Computed values

| Crystal | Symmetry | Functional | Result |
|---|---|---|---|
| zinc hydroxyphosphate (Zn2(PO4)(OH)) | Pnnm | r2SCAN meta-GGA | effective mass of holes in the b direction 1.8 m_0; hole effective mass along the c axis 2.1 m_0; effective mass of holes in the a direction 5.6 m_0 |
| Ag3BiSe3 | R-3 | r2SCAN+rVV10 | density of states effective mass for electrons 1.0 m_0; effective density of states at the conduction band edge at 300 K 2.5e+19 cm⁻³; energy separation between the two lowest conduction bands 0.44 eV; hole effective mass mp* 0.74 m_0; m*_DOS,h 2.6 m_0; hole effective density of states (Nv) at 300 K 1.1e+20 cm⁻³ |